Simulation summary

| compound | symmetry | case | method | remark | result |
|---|---|---|---|---|---|
| arsenopyrite-type RuSbS | - | (100) surface plane, top layer Sb, then Ru | r²SCAN | - | empty surface state depth below EC 0.93 eV; mean tensile surface stress (τ11 + τ22)/2 1.0 N/m |
| RhSi | P21/c | (001) surface, ending in Rh over Si | r²SCAN | - | change in distance of the outermost Rh atoms from the slab midplane on relaxation -0.37 Å |
| Ca4 Ga3 Ir1 | No. 25 | (010) surface plane, top layer Ca2Ga2, then Ca2IrGa | r²SCAN | - | work function φ 3.15 eV |
| YbAl2Ge2 | P-3m1 | (0001) surface, ending in Al over Ge | r²SCAN | - | work function φ 4.08 eV |
| As4 Ca3 Cu2 Zn2 | No. 164 | (01-13) surface plane, top layer Zn, then As, from the bulk band edges | HSE | - | CBM depth below vacuum 2.85 eV |
| potassium hexafluoroniobate (KNbF6) | No. 132 | (001) surface plane, top layer half a plane of K, then 2 F | r²SCAN | - | change in distance of the outermost K atoms from the slab midplane on relaxation -0.53 Å |
| Sr4Bi3 | I-43d | (110) surface, ending in Sr over Bi | r²SCAN+rVV10 | - | work function φ 3.30 eV |
| LiNbO3-type lithium tantalate | - | Zr at the Li position (ZrLi) | DD-RSH-CAM | further charges may be stable | (+1/+3) defect level above the top of the valence band 5.63 eV; (+1/+3) defect level below the bottom of the conduction band 1.06 eV |
| chalcopyrite copper indium telluride | - | Cu interstitial (Cu_{i}) | r²SCAN+rVV10 with HSE06 band edges | - | (0/+1) defect level above the top of the valence band 1.01 eV; (0/+1) defect level below the bottom of the conduction band 0.01 eV |
| N12 O1 P6 Zn4 | No. 217 | - | r²SCAN with HSE06 band edges | - | p-type doping limit above the VBM 1.70 eV; n-type Fermi-level limit below the conduction band edge 2.36 eV |
| Ti3Ru4Ge | Pmmm | neutral Ge vacancy, Ge-rich | r²SCAN | - | formation energy E_f 3.03 eV |
| Li13 Sn5 | No. 164 | (10-10) surface plane, top layer Li4Sn2, then Li5Sn | r²SCAN | - | mean tensile surface stress (τ11 + τ22)/2 -0.4 N/m |
| Ag3 Ge3 P6 Sn2 | No. 217 | (110) surface plane, top layer half a plane of Ag, then Ag2Sn2P2, from the bulk band edges | HSE | - | CBM depth below vacuum 3.70 eV |
| SrCoGe | P4/nmm | - | r²SCAN+rVV10 | - | minimum Co–Ge interatomic distance 2.37 Å; minimum Sr–Ge interatomic distance 3.19 Å |
| Al4 Co5 Si1 | No. 123 | (001) surface plane, top layer Co, then Si | r²SCAN | - | work function φ 4.38 eV |
| C4H12CaO10 | No. 2 | (010) surface plane, top layer H, then H and H, from the bulk band edges | HSE | - | CBM depth below vacuum 0.34 eV |